Calculated properties

Crystal; Symmetry; System; Functional; Result; measured
RbLiMgF4; P4/mmm; -; PBEsol; "lattice constant a 3.897 Å; lattice constant c 6.858 Å; density 3.073 g/cm³; mean distance to the nearest neighbour 2.114 Å"; -
Pb2HfTiO6; P4/mmm; at 15 gigapascals; PBE0; calculated band gap 3.5 eV; -
MgLi6Zn; P4/mmm; -; PET-OMAD-S (machine-learned potential); volume 18 Å³/atom; -
Ru5Pt3Ag2; Cmmm; uniaxial strain ∥ [100]: -3%; PBE; net moment 0.1 μB/atom; -
HfZr2TiO8; C222; -; MACE-MPA-0 (machine-learned potential); energy of formation -3.5 eV/atom; -
Mg3ZnSi2O8; R-3m; -; AM05; energy of formation -2.6 eV/atom; -
SrNbSbS6; P312; -3% uniaxial strain along [0001]; PBEsol; "energy relative to the unstrained cell 1.805 meV/atom; uniaxial stress, positive in tension -0.717 GPa"; -
VZn2Al; P4/mmm; biaxial ε∥ = -3%, (100) plane; r2SCAN; "density of states within about 0.2 eV of the Fermi level 0.298 states/eV per atom; mean Fermi velocity 4.934 10⁵ m/s"; -
FePt2Ni9; P4/mmm; +2% biaxial strain in the (110) plane; PBEsol; volume 12 Å³/atom; -
K2WO4; C2/m; -; PBE; calculated band gap 4.7 eV; -
Al3As2Sb; I-4m2; biaxial ε∥ = +2%, (001) plane; r2SCAN; "energy relative to the unstrained cell 6.387 meV/atom; mean in-plane stress, positive in tension 2.006 GPa"; -
FePbGeTaO6; F-43m; -; PBE; "lattice constant a 8.006 Å; density 7.929 g/cm³; mean distance to the nearest neighbour 2.160 Å"; -
3C-SiC; F-43m; -; SevenNet-0 (machine-learned potential); energy relative to the R3m structure -2.33 meV/atom; -
PdPt2NiSi4; Pm; -; PET-MAD-S 1.6 (machine-learned potential); volume 14 Å³/atom; -
Bi; P6_3/mmc; -; PBEsol; "density of states within about 0.2 eV of the Fermi level 0.604 states/eV per atom; mean Fermi velocity 12.41 10⁵ m/s; energy relative to the C2/m structure 59.10 meV/atom"; -
MgP2SnS6; -; sheet, +0.8% biaxial strain in its plane; GLLB-SC; mean electron mass 0.67 m_e; -
lanarkite-type Pb2MoO5; -; -; LAK; mean electron mass 1.04 m_e; -
HfZrTaS6; -; sheet, +3% biaxial strain in its plane; PBE; work function 5.2 eV; -
VWO5; Amm2; -; CHGNet 0.3.0 (machine-learned potential); lowest optical phonon at the zone centre (negative if imaginary) -340.0 cm⁻¹; -
FeCo2Ni; P3m1; fixed IrCo2Ni cell; PBE; "Drude plasma energy (along c) 5.061 eV; resistivity times mean free path, ρλ (mean over directions) 8.193 10⁻¹⁶ Ω m²; resistivity times mean free path, ρλ (in the basal plane) 7.208 10⁻¹⁶ Ω m²; resistivity times mean free path, ρλ (along c) 11.27 10⁻¹⁶ Ω m²"; -
zinc-blende CdS; F-43m; -; PBE+D3; calculated band gap 1.3 eV; band gap 2.42 eV (sphalerite, 298 K)
Sn2SbVO6; Pmm2; fixed Pb2SbVO6 cell; PBEsol; net moment 0.1 μB/atom; -
Ga2SeS; P3m1; uniaxial strain ∥ [11-20]: -1%; PBE+D3(BJ); mean electron mass 0.18 m_e; -
TiMoSe2Te2; Pm; -; PBE+D3(BJ); density of states within about 0.4 eV of the Fermi level 0.638 states/eV per atom; -